Q: What does PBEsol give for tetragonal (P42/nmc) Hf0.5Zr0.5O2 with Ti on 6.25% of the cation sites (stress-free, one quasi-random Hf15Zr15Ti2O64 cell) (remark: not checked against measurements)?
A: The smallest of the three pseudocubic lattice parameters is 5.050 Å, the intermediate edge length of the pseudocubic cell is 5.052 Å and the largest of the three pseudocubic cell lengths is 5.186 Å.

Task: estimate the r2SCAN result for nonpolar orthorhombic Pbcn HfO₂ co-doped with 12.5% Y on the cation sublattice and 6.25% F on the anion sublattice (relaxed lattice parameters and positions (zero stress), one Hf₂₈Y₄O₆₀F₄ SQS, no configurational averaging) (remark: not checked against measurements).
Answer: smallest of the three pseudocubic lattice parameters 4.977 Å, intermediate edge length of the pseudocubic cell 5.245 Å and largest of the three pseudocubic cell lengths 5.714 Å

Q: What does HSE06 give for tetragonal P42/nmc HfO₂ with Zn substituting 9.38% of the cation sites and charge-compensating vacancies on 4.69% of the O sites (relaxed lattice parameters and positions (zero stress), one Hf₂₉Zn₃O₆₁ SQS, no configurational averaging) (remark: not checked against measurements; the tetragonal cell is distorted, and is tetragonal only on average)?
A: The smallest of the three pseudocubic lattice parameters is 5.079 Å, the intermediate edge length of the pseudocubic cell is 5.087 Å and the largest of the three pseudocubic cell lengths is 5.112 Å.

Task: estimate the LDA result for antipolar orthorhombic Pbca HfO₂ with a lutetium cation fraction of 12.5% and a compensating oxygen-vacancy concentration of 3.12% of O sites (relaxed lattice parameters and positions (zero stress), one Hf₂₈Lu₄O₆₂ SQS, no configurational averaging) (remark: not checked against measurements).
Answer: smallest of the three pseudocubic lattice parameters 4.985 Å, intermediate edge length of the pseudocubic cell 5.049 Å and largest of the three pseudocubic cell lengths 5.185 Å

Task: estimate the PBEsol result for P21/c Hf₀.₅Zr₀.₅O₂ with 6.25% of the cations replaced by Y, charge-balanced by O vacancies at 1.56% site concentration (relaxed lattice parameters and positions (zero stress), one Hf₁₅Zr₁₅Y₂O₆₃ SQS, no configurational averaging).
Answer: smallest of the three pseudocubic lattice parameters 5.146 Å, intermediate edge length of the pseudocubic cell 5.199 Å and largest of the three pseudocubic cell lengths 5.308 Å

Q: What does HSE06 give for tetragonal (P42/nmc) ZrO2 with Al on 12.5% of the cation sites and compensating vacancies on 3.12% of the O sites (stress-free, one quasi-random Zr28Al4O62 cell) (remark: not checked against measurements; the tetragonal cell is distorted, and is tetragonal only on average)?
A: The smallest of the three pseudocubic lattice parameters is 5.045 Å, the intermediate edge length of the pseudocubic cell is 5.072 Å and the largest of the three pseudocubic cell lengths is 5.158 Å.

Q: What does r2SCAN give for polar orthorhombic (Pca21) Hf0.5Zr0.5O2 with Ce on 6.25% of the cation sites (clamped to the polar phase's (111) plane at +2% biaxial strain, in its own lowest orientation, one quasi-random Hf15Zr15Ce2O64 cell) (remark: not checked against measurements)?
A: The smallest of the three pseudocubic lattice parameters is 5.125 Å, the intermediate edge length of the pseudocubic cell is 5.140 Å and the largest of the three pseudocubic cell lengths is 5.333 Å.

Task: estimate the r2SCAN+rVV10 result for P42/nmc tetragonal ZrO₂ containing 3.12% calcium and 3.12% molybdenum on the metal sites (relaxed lattice parameters and positions (zero stress), one Zr₃₀CaMoO₆₄ SQS, no configurational averaging) (remark: not checked against measurements).
Answer: smallest of the three pseudocubic lattice parameters 5.089 Å, intermediate edge length of the pseudocubic cell 5.098 Å and largest of the three pseudocubic cell lengths 5.202 Å

Q: What does r2SCAN give for antipolar orthorhombic Pbca HfO₂ with a magnesium cation fraction of 3.12% and a compensating oxygen-vacancy concentration of 1.56% of O sites (lattice-matched to the polar phase's (001) plane under -1% biaxial strain, own minimum-energy orientation, cation disorder from a single Hf₃₁MgO₆₃ SQS) (remark: not checked against measurements)?
A: The smallest of the three pseudocubic lattice parameters is 4.977 Å, the intermediate edge length of the pseudocubic cell is 5.095 Å and the largest of the three pseudocubic cell lengths is 5.187 Å.

Q: What does r2SCAN+rVV10 give for tetragonal P42/nmc Hf₀.₅Zr₀.₅O₂ with La substituting 6.25% of the cation sites and charge-compensating vacancies on 1.56% of the O sites (lattice-matched to the polar phase's (111) plane under +3% biaxial strain, own minimum-energy orientation, cation disorder from a single Hf₁₅Zr₁₅La₂O₆₃ SQS) (remark: not checked against measurements; the tetragonal cell is distorted, and is tetragonal only on average)?
A: The smallest of the three pseudocubic lattice parameters is 5.174 Å, the intermediate edge length of the pseudocubic cell is 5.185 Å and the largest of the three pseudocubic cell lengths is 5.231 Å.

Q: What does r2SCAN+rVV10 give for tetragonal (P42/nmc) Hf0.5Zr0.5O2 with Ge on 6.25% of the cation sites (clamped to the polar phase's (111) plane at +2% biaxial strain, in its own lowest orientation, one quasi-random Hf15Zr15Ge2O64 cell) (remark: not checked against measurements; the tetragonal cell is distorted, and is tetragonal only on average)?
A: The smallest of the three pseudocubic lattice parameters is 5.059 Å, the intermediate edge length of the pseudocubic cell is 5.118 Å and the largest of the three pseudocubic cell lengths is 5.234 Å.

Q: What does PBEsol give for P21/c ZrO₂ with 6.25% of the cations replaced by Sb, charge-balanced by O vacancies at 1.56% site concentration (relaxed lattice parameters and positions (zero stress), one Zr₃₀Sb₂O₆₃ SQS, no configurational averaging) (remark: not checked against measurements)?
A: The smallest of the three pseudocubic lattice parameters is 5.138 Å, the intermediate edge length of the pseudocubic cell is 5.233 Å and the largest of the three pseudocubic cell lengths is 5.308 Å.

Q: What does r2SCAN+rVV10 give for tetragonal P42/nmc HfO₂ with Cd substituting 9.38% of the cation sites and charge-compensating vacancies on 4.69% of the O sites (relaxed lattice parameters and positions (zero stress), one Hf₂₉Cd₃O₆₁ SQS, no configurational averaging) (remark: not checked against measurements; the tetragonal cell is distorted, and is tetragonal only on average)?
A: The smallest of the three pseudocubic lattice parameters is 5.087 Å, the intermediate edge length of the pseudocubic cell is 5.087 Å and the largest of the three pseudocubic cell lengths is 5.130 Å.

Q: What does r2SCAN+rVV10 give for titanium-doped tetragonal-phase ZrO₂ (P42/nmc), doping level 6.25% of cation sites (lattice-matched to the polar phase's (111) plane under -2% biaxial strain, own minimum-energy orientation, cation disorder from a single Zr₃₀Ti₂O₆₄ SQS) (remark: not checked against measurements)?
A: The smallest of the three pseudocubic lattice parameters is 5.062 Å, the intermediate edge length of the pseudocubic cell is 5.068 Å and the largest of the three pseudocubic cell lengths is 5.225 Å.

Q: What does r2SCAN+rVV10 give for Ce-doped polar orthorhombic ZrO₂ (Pca2₁) with Ce on 6.25% of cation sites (lattice-matched to the polar phase's (111) plane under +3% biaxial strain, own minimum-energy orientation, cation disorder from a single Zr₃₀Ce₂O₆₄ SQS) (remark: not checked against measurements)?
A: The smallest of the three pseudocubic lattice parameters is 5.156 Å, the intermediate edge length of the pseudocubic cell is 5.159 Å and the largest of the three pseudocubic cell lengths is 5.357 Å.

Q: What does r2SCAN+rVV10 give for monoclinic (P21/c) Hf0.5Zr0.5O2 with Mn on 6.25% of the cation sites and compensating vacancies on 3.12% of the O sites (stress-free, one quasi-random Hf15Zr15Mn2O62 cell) (remark: not checked against measurements)?
A: The smallest of the three pseudocubic lattice parameters is 5.119 Å, the intermediate edge length of the pseudocubic cell is 5.195 Å and the largest of the three pseudocubic cell lengths is 5.284 Å.

Task: estimate the PBEsol result for t-phase (P42/nmc) Hf₀.₅Zr₀.₅O₂ with an uncompensated O-vacancy concentration of 3.12% of O sites (lattice-matched to the polar phase's (111) plane under +2% biaxial strain, own minimum-energy orientation, cation disorder from a single Hf₁₆Zr₁₆O₆₂ SQS) (remark: not checked against measurements; the tetragonal cell is distorted, and is tetragonal only on average; the atoms moved further after the cell was relaxed, which leaves some stress).
Answer: smallest of the three pseudocubic lattice parameters 5.078 Å, intermediate edge length of the pseudocubic cell 5.089 Å and largest of the three pseudocubic cell lengths 5.203 Å

Task: estimate the PBEsol result for P21/c HfO₂ with 6.25% of the cations replaced by Er, charge-balanced by O vacancies at 1.56% site concentration (lattice-matched to the polar phase's (001) plane under -2% biaxial strain, own minimum-energy orientation, cation disorder from a single Hf₃₀Er₂O₆₃ SQS) (remark: not checked against measurements).
Answer: smallest of the three pseudocubic lattice parameters 4.931 Å, intermediate edge length of the pseudocubic cell 5.135 Å and largest of the three pseudocubic cell lengths 5.373 Å

Task: estimate the PBEsol result for Ce-doped polar orthorhombic HfO₂ (Pca2₁) with Ce on 6.25% of cation sites (lattice-matched to the polar phase's (111) plane under -3% biaxial strain, own minimum-energy orientation, cation disorder from a single Hf₃₀Ce₂O₆₄ SQS) (remark: not checked against measurements).
Answer: smallest of the three pseudocubic lattice parameters 5.007 Å, intermediate edge length of the pseudocubic cell 5.029 Å and largest of the three pseudocubic cell lengths 5.174 Å

Task: estimate the r2SCAN result for antipolar orthorhombic Pbca Hf₀.₅Zr₀.₅O₂ with a calcium cation fraction of 3.12% and a compensating oxygen-vacancy concentration of 1.56% of O sites (lattice-matched to the polar phase's (111) plane under 0% biaxial strain, own minimum-energy orientation, cation disorder from a single Zr₁₆Hf₁₅CaO₆₃ SQS) (remark: not checked against measurements).
Answer: smallest of the three pseudocubic lattice parameters 5.043 Å, intermediate edge length of the pseudocubic cell 5.102 Å and largest of the three pseudocubic cell lengths 5.264 Å

Q: What does HSE06 give for HfO₂ in the tetragonal P42/nmc structure with Y replacing 6.25% of the cations and F replacing 3.12% of the anions (relaxed lattice parameters and positions (zero stress), one Hf₃₀Y₂O₆₂F₂ SQS, no configurational averaging) (remark: not checked against measurements; the tetragonal cell is distorted, and is tetragonal only on average)?
A: The smallest of the three pseudocubic lattice parameters is 5.099 Å, the intermediate edge length of the pseudocubic cell is 5.100 Å and the largest of the three pseudocubic cell lengths is 5.201 Å.

Task: estimate the r2SCAN result for tetragonal (P42/nmc) ZrO2 (clamped to the polar phase's (101) plane at +1% biaxial strain, in its own lowest orientation) (remark: not checked against measurements).
Answer: smallest of the three pseudocubic lattice parameters 5.093 Å, intermediate edge length of the pseudocubic cell 5.123 Å and largest of the three pseudocubic cell lengths 5.240 Å

Q: What does r2SCAN give for tetragonal P42/nmc Hf₀.₅Zr₀.₅O₂ with Sb substituting 12.5% of the cation sites and charge-compensating vacancies on 3.12% of the O sites (relaxed lattice parameters and positions (zero stress), one Hf₁₄Zr₁₄Sb₄O₆₂ SQS, no configurational averaging) (remark: not checked against measurements; the tetragonal cell is distorted, and is tetragonal only on average)?
A: The smallest of the three pseudocubic lattice parameters is 5.091 Å, the intermediate edge length of the pseudocubic cell is 5.130 Å and the largest of the three pseudocubic cell lengths is 5.257 Å.

Q: What does r2SCAN give for HfO₂ in the centrosymmetric orthorhombic Pbcn structure with lanthanum and scandium substituting for 6.25% and 6.25% of the cations, respectively, and charge-balancing vacancies at 3.12% of the oxygen positions (relaxed lattice parameters and positions (zero stress), one Hf₂₈La₂Sc₂O₆₂ SQS, no configurational averaging) (remark: not checked against measurements)?
A: The smallest of the three pseudocubic lattice parameters is 4.946 Å, the intermediate edge length of the pseudocubic cell is 5.242 Å and the largest of the three pseudocubic cell lengths is 5.705 Å.

Q: What does r2SCAN give for antipolar o-ZrO₂ (Pbca) with Te substituted at 3.12% of the cation sites (relaxed lattice parameters and positions (zero stress), one Zr₃₁TeO₆₄ SQS, no configurational averaging) (remark: not checked against measurements)?
A: The smallest of the three pseudocubic lattice parameters is 5.056 Å, the intermediate edge length of the pseudocubic cell is 5.108 Å and the largest of the three pseudocubic cell lengths is 5.278 Å.

Q: What does PBEsol give for P21/c HfO₂ with 3.12% of the cations replaced by Ca, charge-balanced by O vacancies at 1.56% site concentration (lattice-matched to the polar phase's (111) plane under +1% biaxial strain, own minimum-energy orientation, cation disorder from a single Hf₃₁CaO₆₃ SQS) (remark: not checked against measurements)?
A: The smallest of the three pseudocubic lattice parameters is 4.916 Å, the intermediate edge length of the pseudocubic cell is 5.077 Å and the largest of the three pseudocubic cell lengths is 5.286 Å.

Q: What does LDA give for HfO₂:Al,Nb (3.12 and 3.12 cat%, respectively) in the monoclinic P21/c phase (relaxed lattice parameters and positions (zero stress), one Hf₃₀AlNbO₆₄ SQS, no configurational averaging) (remark: not checked against measurements)?
A: The smallest of the three pseudocubic lattice parameters is 5.035 Å, the intermediate edge length of the pseudocubic cell is 5.118 Å and the largest of the three pseudocubic cell lengths is 5.213 Å.

Task: estimate the HSE06 result for tetragonal (P42/nmc) Hf0.5Zr0.5O2 with La on 6.25% of the cation sites, Ti on 3.12% of the cation sites and compensating vacancies on 1.56% of the O sites (stress-free, one quasi-random Zr15Hf14La2TiO63 cell) (remark: not checked against measurements; the tetragonal cell is distorted, and is tetragonal only on average).
Answer: smallest of the three pseudocubic lattice parameters 5.109 Å, intermediate edge length of the pseudocubic cell 5.129 Å and largest of the three pseudocubic cell lengths 5.206 Å

Task: estimate the LDA result for HfO₂:La,Mo (12.5 and 6.25 cat%, respectively) in the monoclinic P21/c phase (relaxed lattice parameters and positions (zero stress), one Hf₂₆La₄Mo₂O₆₄ SQS, no configurational averaging) (remark: not checked against measurements; the monoclinic phase is strongly distorted).
Answer: smallest of the three pseudocubic lattice parameters 5.132 Å, intermediate edge length of the pseudocubic cell 5.142 Å and largest of the three pseudocubic cell lengths 5.358 Å

Q: What does r2SCAN+rVV10 give for antipolar orthorhombic Pbca Hf₀.₅Zr₀.₅O₂ with a gallium cation fraction of 6.25% and a compensating oxygen-vacancy concentration of 1.56% of O sites (lattice-matched to the polar phase's (111) plane under 0% biaxial strain, own minimum-energy orientation, cation disorder from a single Hf₁₅Zr₁₅Ga₂O₆₃ SQS) (remark: not checked against measurements)?
A: The smallest of the three pseudocubic lattice parameters is 4.999 Å, the intermediate edge length of the pseudocubic cell is 5.067 Å and the largest of the three pseudocubic cell lengths is 5.225 Å.

Q: What does r2SCAN give for tetragonal (P42/nmc) ZrO2 with Y on 6.25% of the cation sites and compensating vacancies on 1.56% of the O sites (clamped to the polar phase's (001) plane at 0% biaxial strain, in its own lowest orientation, one quasi-random Zr30Y2O63 cell) (remark: not checked against measurements)?
A: The smallest of the three pseudocubic lattice parameters is 5.088 Å, the intermediate edge length of the pseudocubic cell is 5.107 Å and the largest of the three pseudocubic cell lengths is 5.296 Å.

Task: estimate the PBEsol result for HfO₂:Si,Ti (3.12 and 3.12 cat%, respectively) in the monoclinic P21/c phase (relaxed lattice parameters and positions (zero stress), one Hf₃₀SiTiO₆₄ SQS, no configurational averaging) (remark: not checked against measurements).
Answer: smallest of the three pseudocubic lattice parameters 5.077 Å, intermediate edge length of the pseudocubic cell 5.138 Å and largest of the three pseudocubic cell lengths 5.280 Å